rearranged form of hydroxylated hexagonal La2O3(0001), with OH, recoil ejection of OH from the surface, entire OH fragment knocked perpendicularly away from the surface, initially held by 2 O–La bonds with its O atom 0.76 Å lower than the highest atom, lateral cell area 1.20 nm², 0 K
functional: r2SCAN+rVV10 on r2SCAN geometries
remark: not checked against measurements
unrelaxed removal energy of neutral OH (all atoms fixed): 5.65 eV

amorphous InGaZnO4, O atom (bonded to 1 In, 1 Ga and 2 Zn; 3.23 Å from the defect) at an O vacancy with one H 2.6 Å away (charge -1; as H on metal; the missing O was bonded to 1 In, 1 Ga and 1 Zn; the metals nearest to the vacant site are In at 1.5 Å, Ga at 1.6 Å, Ga at 2.6 Å, Ga at 3.5 Å and Ga at 3.6 Å)
functional: LAK on r2SCAN geometries
remark: such values missed their lab check; a learned potential made the glass; the structure isn't a minimum in HSE06; metals trap two of the electrons, and in HSE06 such forms are almost never as stable as charge +1
C_Q (e²qQ/h) of ¹⁷O: -2.33 MHz

alpha-quartz SiO2 [P3221, #154], As_{Si}–Al_{Si} complex, total magnetic moment 1 μB for q = +1 and 0 μB for q = 0
functional: HISS
remark: the carrier changes its orbital on the way; such barriers missed their lab check, and real ones can be far lower
Marcus barrier for hole capture in charge state 0: 0.04 eV

reactant complex of the gas-phase reaction Hf(CH3O)(MeCp)2(CH3) + cyclo[OSiH2OSiH2OSiH2] → Hf(OSiH2OSiH2OSiH2OCH3)(MeCp)2(CH3), singlet; second reactant: a molecular model of a siloxane ring of three Si; surface modeled: silica
functional: ωB97M-V//ωB97X-D3(BJ)
remark: not checked against measurements
H_rel (298 K, separated reactants as zero): -28.8 kJ/mol

bare WC(0001), ending in W, ordered monolayer of the carboxylic acid C19H38O2 (R-COOH → RCOO* + ½ H2, R = octadecyl), 4.55 molecules/nm², 1 per cell
functional: BEEF-vdW on rev-vdW-DF2 geometries
remark: not checked against measurements
work function of the bare surface: 5.09 eV

a-InGaZnO (In:Ga:Zn = 3:2:1), Zn atom (neighbours O at 1.98, 2.01, 2.04, 2.12 and 2.22 Å; nearest metal In at 3.06 Å), non-defective cell, melt-quench realization 6
functional: LAK ΔSCF on r2SCAN geometries
remark: not checked against measurements; a learned potential made the glass
Zn 2p core-level shift (CLS) from the mean Zn binding energy in the pristine film: -0.48 eV

monoclinic ZrO2 [P21/c], Al on Zr's site next to a vacancy of O, charge 0, spin 1/2, on the O site with 3 Zr at a mean 2.09 Å, about C1 symmetry, nucleus: Zr with 7 O at 2.07 to 2.29 Å, 3.4 Å from the atom with the most spin
functional: PBEsol on HSE06 geometries
atomic spin population (Voronoi partitioning): 0.011 electrons

hexagonal intermetallic Sc2Al [P63/mmc, #194], Sc randomly substituted for Al, defect-to-lattice-site ratio 5.9:100, corresponding to 18% of the aluminum positions
functional: r2SCAN on PBEsol geometries
density of states at the Fermi level: 1.1 states/(eV atom)

vapor-phase conversion of Ru(CO)4 into RuH(SH)(CO)4 via H2S oxidative addition
functional: ωB97M-V//ωB97X-D3(BJ)
remark: this method missed its lab check on activation energies
298 K activation enthalpy for the singlet channel measured from the separated-reactant asymptote: -32.7 kJ/mol

O vacancy near the interface of SiO2 on Si3N4 (model 2), 2-coordinated site (all Si) in amorphous SiO2, 4.2 Å away from interface 1
functional: hybrid DFT (HSE06)
remark: one site in one model; shallow levels aren't counted
stable defect charge from VBM to CBM of amorphous Si3N4: 0.00 e

indium and lutetium co-doped zinc blende AlN, 8.33 at.% In and 8.33 at.% Lu on the cation sublattice, no applied stress, one SQS realization with cell contents Al40In4Lu4N48
functional: DFT (r2SCAN)
remark: not checked against measurements
a-axis length: 4.481 Å

4H-SiC, V_{C}–N_{C} complex, at the h site of C and the k site of C, spin moment 1 μB in charge state 0 and 0 μB in charge state -1
functional: HISS
mass-weighted displacement ΔQ between charge states 0 and -1: 1.32 amu^½ Å
ΔR_max between charge states 0 and -1: 0.20 Å